Calculated properties

1. Ag3GeTe4 in I-42m: r²SCAN+rVV10 interband ε2 (3 eV) 5.9, interband ε2 (5 eV) 8.7
2. MgHfPd4Zn2 in P4/mmm: DFT (r2SCAN) interband ε2 (3 eV) 11, interband ε2 (5 eV) 6.4
3. rhombohedral In2 Mg2 Pt3 in R-3m, #166: DFT (r2SCAN) interband ε2 (3 eV) 9.1, interband ε2 (5 eV) 5.6
4. IrGe2 in Pnnm: DFT (r2SCAN) interband ε2 (3 eV) 13, interband ε2 (5 eV) 15
5. monoclinic As2 Ge1 La6 S3 in C2/m, #12: r²SCAN+rVV10 interband ε2 (0.5 eV) 2.7, interband ε2 (0.75 eV) 2.0, interband ε2 (1 eV) 2.2, interband ε2 (1.25 eV) 4.4, interband ε2 (1.5 eV) 5.2, interband ε2 (2 eV) 4.4
6. monoclinic Mn1 Ta1 Ti3 in C2/m, #12: DFT (r2SCAN) interband ε2 (0.5 eV) 86, interband ε2 (0.75 eV) 50, interband ε2 (1 eV) 32, interband ε2 (1.25 eV) 29, interband ε2 (1.5 eV) 29, interband ε2 (2 eV) 30
7. orthorhombic Au6 Ca1 Sc5 in Immm, #71: DFT (r2SCAN) interband ε2 (0.5 eV) 88, interband ε2 (0.75 eV) 26, interband ε2 (1 eV) 14, interband ε2 (1.25 eV) 9.2, interband ε2 (1.5 eV) 7.0, interband ε2 (2 eV) 6.0
8. ScHfZr2As4 in P2/m: DFT (r2SCAN) interband ε2 (0.5 eV) 38, interband ε2 (0.75 eV) 14, interband ε2 (1 eV) 9.9, interband ε2 (1.25 eV) 8.5, interband ε2 (1.5 eV) 7.8, interband ε2 (2 eV) 9.0
9. LaY2Cu4Ge4 in Immm: DFT (r2SCAN) interband ε2 (3 eV) 18, interband ε2 (5 eV) 10
10. Y6SiTe3S2 in C2/m: r²SCAN+rVV10 interband ε2 (0.5 eV) 32, interband ε2 (0.75 eV) 17, interband ε2 (1 eV) 5.6, interband ε2 (1.25 eV) 3.1, interband ε2 (1.5 eV) 5.9, interband ε2 (2 eV) 8.6
11. tetragonal Ir4 Nb5 Rh1 in P4/mmm, #123: DFT (r2SCAN) interband ε2 (3 eV) 25, interband ε2 (5 eV) 14
12. cubic Rh1 Ru1 Sc1 Zr1 in F-43m, #216: DFT (r2SCAN) interband ε2 (0.5 eV) 59, interband ε2 (0.75 eV) 59, interband ε2 (1 eV) 49, interband ε2 (1.25 eV) 37, interband ε2 (1.5 eV) 27, interband ε2 (2 eV) 15